monoclinic hafnium oxide, F substituting for O complexed with Si substituting for Hf, charge 0, spin 1/2, on the O site with 3 Hf at a mean 2.08 Å, about C1 symmetry, nucleus: O with 3 Hf at 2.09 to 2.16 Å, 2.49 Å from the atom with the most spin / r2SCAN on HSE06 geometries (remark: in a test radical the isotropic part was over 25% off the all-electron value) / isotropic ¹⁷O hyperfine coupling a: -35.1 MHz / axial ¹⁷O hyperfine coupling b (A∥ = a + 2b): -4.56 MHz